Simulation summary

Ca3Pd2Au7 (space group C2/m), (100) surface, 13.5 Å film by HSE06 hybrid DFT → electronic DOS in a window of about ±0.2 eV centered on the Fermi energy 0.315 states/eV per atom